At the transition-state theory on ωB97M-V//r²SCAN+rVV10 level, H2 adsorbed on a full inhibitor layer of benzotriazole (bound by benzotriazole + OH* → C6H4N3* + H2O; 2.1 per nm²) on OH-terminated amorphous SiO$_{2}$ (4.1 OH nm⁻²) (lateral cell area 1.45 nm², under 10 Pa of gas) (remark: r2SCAN+rVV10 missed its lab check on layers' densities and losses; one patch of a glass that a learned potential made; the slab has a lower form) shows a log₁₀ of the equilibrium fractional surface coverage of the undissociated molecule at 250 °C, reactions excluded of -6.9.